Simulation summary

Mn2B3 (Cmcm, orthorhombic)
functional: r2SCAN
ρλ figure of merit along the worst transport axis: 19.9 ×10⁻¹⁶ Ω m²

LaMg2Zn3 (P6/mmm)
functional: r2SCAN
ρλ figure of merit along the worst transport axis: 18.8 ×10⁻¹⁶ Ω m²